DFT results

Crystal  Functional  Remark  Hopping activation energy on the upper side of the step, on the terrace [eV]  Barrier to adatom hopping along the ascending step edge, on the lower terrace side [eV]  Downhill hopping barrier across the step, from the upper edge [eV]  Step-edge (Ehrlich–Schwoebel) barrier for interlayer hopping, descent saddle minus terrace saddle [eV]  Downhill exchange barrier at the step, from the upper edge [eV]  ΔE_ES for the exchange mechanism, E_TS(descent) − E_TS(terrace) [eV]
single Rh adatom at a B-type step on Rh(111) with 50% Zn in the edge row, at every other site  GGA-PBEsol  the same calculation in r2SCAN+rVV10 missed its lab check on barriers; the adatom is metastable, as it's lower once it enters or rearranges the surface; the added element's arrangement is assumed  0.202  0.615  1.014  0.784  0.363  0.132